Within harmonic transition-state theory on RPBE//rev-vdW-DF2, the reaction CHCC(O)CHCHCC* → CHCCCHCHCC* + O* on Rh(100) is found to have a log10 kf(200 °C) in s⁻¹ of -0.8, a log10 kf(300 °C) in s⁻¹ of 1.7, a log10 kf(400 °C) in s⁻¹ of 3.4 and a log10 of the reverse rate constant in s⁻¹ at 300 °C, per site at unit coverages of 2.2.